Computed values

Task: estimate the LDA result for TiCu₂Al in Fm3̄m (at 8 GPa).
Answer: DOS near E_F (about ±0.2 eV) 0.402 states/eV per atom and avg. Fermi velocity v_F 5.103 10⁵ m/s

Q: What does PBE give for CuS in P6₃/mmc?
A: The DOS near E_F (about ±0.2 eV) is 0.756 states/eV per atom and the avg. Fermi velocity v_F is 4.391 10⁵ m/s.